Na4GaCl5 (C2/m), -1% biaxial strain in the (001) plane
functional: HSE06
calculated minimum direct energy gap: 4.880 eV
energy relative to the unstrained structure: 0.839 meV atom⁻¹
average in-plane stress (tensile positive): -0.471 GPa